When B on C's site at the Lomer edge dislocation in C [Fd-3m] (Burgers vector 1/2⟨110⟩, line along ⟨110⟩, glide plane (001), core structure: 5/7 ring, one defect per 10.1 Å of line) is calculated with HSE06 on r2SCAN geometries (remark: the same calculation in r2SCAN missed its lab check in Si; the crystal between the cell's cores is strongly sheared), the binding energy to the dislocation in charge state -1 (positive = attractive) is 1.63 eV.